First-principles data

Compound & Case & Functional & Remark & Force pulling the CuF back (at 145.53 fs) [eV/Å] & Force pulling the CuF back (at 181.49 fs) [eV/Å] & Force pulling the CuF back (at 217.45 fs) [eV/Å] \\
\hline
initially adsorbate-free Cu(111) slab with F added at an areal density of 6.1 nm⁻² & recoil ejection of CuF from the surface, CuF kicked as a unit along the outward surface normal, shared ligands included, bound by 9 Cu-Cu and 2 F-Cu bonds, Cu 1.44 Å below the topmost atom, 0.66 nm² supercell, T = 0 K, one 5.356 eV recoil trajectory & r²SCAN molecular dynamics & may be off, as the trajectory didn't conserve energy well & 0.55 & 0.47 & 0.07 \\